Simulation summary

Calculations on Ti2N2F [I4/mmm] with r2SCAN yield a volume per atom of 10.5 Å³/atom.